First-principles data

monoclinic In1 La1 Sr2 Te4 (P2/m) by r2SCAN+rVV10 -> energy above hull (E_hull) 94 meV atom⁻¹, cohesive energy (E_coh) 4.19 eV per atom, mass per unit volume 5.34 g/cm3, DFT+SOC formation energy -1.582 eV per atom
orthorhombic Ag1 Ba1 Ca2 (Cmcm) by r2SCAN -> magnetic moment on the barium atom 0.04 μB
cubic Am1 Br6 Na1 Rb2 (Fm-3m) by r2SCAN+rVV10 -> unsigned on-site spin magnetic moment (Am, w/ SOC) 5.62 μB, spin contribution to the total magnetic moment with SOC 5.84 μB per formula unit
ScHf3Si4 (Pm) by r2SCAN -> unscreened free-carrier plasma energy ħω_p 3.09 eV, lowest unscreened intraband plasma energy over electric-field directions 2.74 eV, lowest plasmon energy 18.32 eV, opaque-surface solar absorptance α_sol 47 %, T_lum (film thickness 10 nm) 27 %, energy width ΔE of the hyperbolic window 0.00 eV
orthorhombic La3 S2 Sn1 (Immm) by r2SCAN+rVV10 -> K_0 68 GPa
monoclinic Eu1 Sn2 Zn2 (P2_1/m), 119Sn Mössbauer parameters by r2SCAN -> mean IS (vs. CaSnO3 or SnO2) 1.99 mm/s
monoclinic S1 Ta1 Te1 (P2_1/m) by r2SCAN+rVV10 -> unscreened free-carrier plasma energy ħω_p 2.88 eV, lowest unscreened intraband plasma energy over electric-field directions 1.57 eV, lowest plasmon energy 20.13 eV, opaque-surface solar absorptance α_sol 59 %, T_lum (film thickness 10 nm) 54 %, energy width ΔE of the hyperbolic window 0.00 eV
tetragonal ordered TiMnRhGa0.5Al0.5 (P-4m2) by r2SCAN -> shear modulus of elasticity 56.3 GPa, elastic modulus 150 GPa, Poisson's ratio σ 0.33, mass per unit volume 7.37 g/cm3, hydrostatic bulk modulus 150 GPa, Ranganathan–Ostoja-Starzewski anisotropy index 4.8